We ran r²SCAN+rVV10 with HSE06 band edges on orthorhombic CoAsS(010) on top of Ruddlesden-Popper Ca$_{3}$Ti$_{2}$O$_{7}$(100) and found that its VBO (CoAsS relative to Ca$_{3}$Ti$_{2}$O$_{7}$) is 0.194 eV and its CBO (CoAsS relative to Ca$_{3}$Ti$_{2}$O$_{7}$) is -2.05 eV. We ran r²SCAN+rVV10 with HSE06 band edges on tetragonal ZrO$_{2}$(100) on top of trigonal SrMg$_{2}$As$_{2}$(10$\bar{1}$1) and found that its VBO (ZrO$_{2}$ relative to SrMg$_{2}$As$_{2}$) is -3.71 eV and its CBO (ZrO$_{2}$ relative to SrMg$_{2}$As$_{2}$) is 0.129 eV. When R-3m LiCoO2(0001) on P63/mmc BN(0001) is calculated with r²SCAN+rVV10 with HSE06 band edges, the VBO (LiCoO$_{2}$ relative to BN) is 2.21 eV and the CBO (LiCoO$_{2}$ relative to BN) is 0.941 eV. When monoclinic LuNbO$_{4}$(110) on top of cubic BP(110) is calculated with r²SCAN+rVV10 with HSE06 band edges, the VBO (LuNbO$_{4}$ relative to BP) is -1.71 eV and the CBO (LuNbO$_{4}$ relative to BP) is 1.55 eV.